{"formula": "monoclinic HgNa₂GeO₄", "sg": "#7", "xc": "a fit to the RPA's screening (on r2SCAN's bands)", "screening parameter μ [Å⁻¹]": 1.26}
{"formula": "orthorhombic intermetallic Pd₃Au₃Zn₂Al₄", "sg": "#71", "xc": "r2SCAN meta-GGA", "formation energy from the elements [eV atom⁻¹]": -0.55}
{"formula": "hexagonal titanium gold nitride (Ti₂AuN)", "sg": "#194", "xc": "r2SCAN meta-GGA", "G-modulus [GPa]": 86, "Young's modulus [GPa]": 224}
{"formula": "In3TaS4", "sg": "I-43m", "xc": "HSE06 hybrid DFT", "mean atomic volume [Å^3/atom]": 28.4}